Simulation summary

r2SCAN with HSE06 band edges predicts that interstitial O in rhombohedral BiAlO3 (R3c) (remark: further charges may be stable) has a transition level above valence band (0/-2) of 2.79 eV and a transition level below conduction band (0/-2) of 1.34 eV.